Calculated properties

Q: What does PBE+D3(BJ) give for Bi2Sb2STe4Se in Cm, #8?
A: The formation energy from the elements is -0.2 eV atom⁻¹.

Q: What does PET-OMat-S+D3(BJ) (machine-learned potential) give for Zn2Hg3SeTe4 in Cm, #8?
A: The formation energy from the elements is -0.2 eV atom⁻¹.